Simulation summary

## Mg2Hg2In (I4mm), wavelength: 250, thickness: 10
DFT (PBE) results
C*: 0.00
integrated solar absorptance A_sol of an optically flat surface: 14 %
visible light transmission (VLT) at 10 nm film thickness: 19 %
width of the photon-energy range with indefinite permittivity: 0.00 eV
reflectance contrast between polarisations at 250 nm: 2 points

## Li2NiGe (F-43m), wavelength: 633, thickness: 10
DFT (PBEsol) results
C*: 21
integrated solar absorptance A_sol of an optically flat surface: 32 %
visible light transmission (VLT) at 10 nm film thickness: 52 %
width of the photon-energy range with indefinite permittivity: 0.00 eV
reflectance contrast between polarisations at 633 nm: 0 points
average C_abs/V of a small sphere in water (λ = 400–700 nm): 35.0 μm² per μm³

## SrZn2 (P6/mmm), wavelength: 633, thickness: 10
DFT (PBEsol) results
C*: 9
integrated solar absorptance A_sol of an optically flat surface: 28 %
visible light transmission (VLT) at 10 nm film thickness: 50 %
width of the photon-energy range with indefinite permittivity: 0.00 eV
reflectance contrast between polarisations at 633 nm: 43 points

## Li4Al4Si3 (Immm), wavelength: 300, thickness: 10
DFT (PBEsol) results
C*: 1
integrated solar absorptance A_sol of an optically flat surface: 31 %
visible light transmission (VLT) at 10 nm film thickness: 17 %
width of the photon-energy range with indefinite permittivity: 0.00 eV
reflectance contrast between polarisations at 300 nm: 12 points